Computed values

ordered In0.2Al0.8Sb in #44, C_Sb defect, site 4d at 0 0.3 0.25 by r²SCAN+rVV10 with HSE06 band edges -> transition level ε(0/-) measured from the VBM 0.03 eV, transition level ε(0/-) measured down from the CBM 1.57 eV
Sr4Zr3TiO12 in #2, V_Ti defect, in the growth that favours it most by r²SCAN with HSE06 band edges -> defect formation energy E^f for a mid-gap Fermi level 3.92 eV
In2AlAs3 in I-4m2, As on Al's site by r²SCAN+rVV10 with HSE06 band edges -> transition level ε(2+/+) measured from the VBM 0.10 eV, transition level ε(2+/+) measured down from the CBM 1.02 eV, transition level ε(+/0) measured from the VBM 0.52 eV, transition level ε(+/0) measured down from the CBM 0.60 eV
CoPO3F·3H2O(11-1) surface in #2, terminated by 2 O, with 2 H beneath, from the bulk band edges by r²SCAN+U+rVV10 -> E_vac − E_CBM 3.45 eV
Zr2TiN in Immm, (101) surface, ending in Zr over TiN by r²SCAN -> perpendicular relaxation of the outermost zirconium atoms away from the slab's central plane -0.21 Å
La4Ir2Ag in R-3m by r²SCAN+rVV10 -> NN La–Ir separation 2.85 Å, NN La–Ag separation 3.23 Å
DyPt2Ge2(001) surface in #129, Dy-terminated, with Ge beneath by r²SCAN -> work function 2.52 eV
Zn3Mn3O8(001) surface in #12, Zn-terminated, with O beneath, from the bulk band edges by r²SCAN -> IP 5.26 eV
Y7ScO12(001) surface in #15, Y-terminated, with Y2O6 beneath, from the bulk band edges by HSE -> IP 5.63 eV
WFe4Pt5 in #123, V_W^× defect, W-rich by r²SCAN -> E_f 1.13 eV
ordered Mg0.5Zn0.5O in #166, V_Mg^× defect, Mg-rich by r²SCAN -> formation energy before geometry optimization 9.14 eV, change in total magnetic moment 2 μ_B
C18H18Br2N2 in #14, V_N defect, in equilibrium with the phases into which the crystal would decompose by r²SCAN+rVV10 with HSE06 band edges (remark: Its formation energy is below zero at every Fermi level, so either the crystal takes up this defect in bulk, or a competing phase that would limit it isn't listed) -> defect formation energy E^f for a mid-gap Fermi level -0.46 eV
CaCu3Co4O12(211) surface in #204, O-terminated, with O beneath by r²SCAN+U -> work function 5.66 eV
C13H14Cl2N2Zn(001) surface in #11, Cl-terminated, with 2 H beneath by r²SCAN+rVV10 -> surface energy 0.13 J m-2
sphalerite (zinc sulphide), V_Zn-V_S associate by HSE (remark: the host may rearrange around v_S–v_Zn(+2)) -> E_bind (positive means attraction) for (V_S–V_Zn)^•• formed from V_S^•• + V_Zn^× 1.14 eV
fluorite calcium fluoride, H_i-La_Ca associate by HSE -> E_bind (positive means attraction) for neutral pair from neutral constituents 3.91 eV